[r2SCAN+rVV10] K2MgThTe4 (P2/m, No. 10): modulus of the thorium nuclear quadrupole coupling e²Qq/h = 732 MHz, highest NQR transition frequency for Th = 215 MHz
[r2SCAN+rVV10] CsNaGe2Cl6 (C2/c): modulus of the sodium nuclear quadrupole coupling e²Qq/h = 2.56 MHz, highest NQR transition frequency for Na = 1.30 MHz, Ge-site V_zz = -12.5 ×10²¹ V/m², germanium electric field gradient (EFG) asymmetry parameter = 0.31, modulus of the germanium nuclear quadrupole coupling e²Qq/h = 59.1 MHz, highest NQR transition frequency for Ge = 9.78 MHz
[DFT-r2SCAN] TiPdSn (P63/mmc, No. 194): modulus of the palladium nuclear quadrupole coupling e²Qq/h = 30.0 MHz, highest NQR transition frequency for Pd = 9.01 MHz, Sn-site V_zz = 16.4 ×10²¹ V/m², tin electric field gradient (EFG) asymmetry parameter = 0.02
[DFT-r2SCAN] Ni5PdGa2 (Pbam): modulus of the gallium nuclear quadrupole coupling e²Qq/h = 2.81 MHz, highest NQR transition frequency for Ga = 1.54 MHz
[DFT-r2SCAN] LaMg2Ru (Pnma, No. 62): modulus of the magnesium nuclear quadrupole coupling e²Qq/h = 10.6 MHz, highest NQR transition frequency for Mg = 2.93 MHz, Ru-site V_zz = 14.5 ×10²¹ V/m², ruthenium electric field gradient (EFG) asymmetry parameter = 0.18, modulus of the ruthenium nuclear quadrupole coupling e²Qq/h = 161 MHz, highest NQR transition frequency for Ru = 48.0 MHz
[r2SCAN+rVV10] BaLaCuTeSe2 (Cmcm): modulus of the lanthanum nuclear quadrupole coupling e²Qq/h = 18.6 MHz, highest NQR transition frequency for La = 3.74 MHz, Cu-site V_zz = -1.25 ×10²¹ V/m², copper electric field gradient (EFG) asymmetry parameter = 0.84, modulus of the copper nuclear quadrupole coupling e²Qq/h = 6.64 MHz, highest NQR transition frequency for Cu = 3.69 MHz
[DFT-r2SCAN] NaLa2SbO6 (R-3, No. 148): modulus of the lanthanum nuclear quadrupole coupling e²Qq/h = 89.0 MHz, highest NQR transition frequency for La = 19.1 MHz, Sb-site V_zz = -0.165 ×10²¹ V/m², antimony electric field gradient (EFG) asymmetry parameter = 0.00, modulus of the antimony nuclear quadrupole coupling e²Qq/h = 2.16 MHz, highest NQR transition frequency for Sb = 0.649 MHz
[DFT-r2SCAN] La4Ge2Sb (I-42d, No. 122): modulus of the germanium nuclear quadrupole coupling e²Qq/h = 21.8 MHz, highest NQR transition frequency for Ge = 3.43 MHz, Sb-site V_zz = 7.00 ×10²¹ V/m², antimony electric field gradient (EFG) asymmetry parameter = 0.00, modulus of the antimony nuclear quadrupole coupling e²Qq/h = 91.9 MHz, highest NQR transition frequency for Sb = 27.6 MHz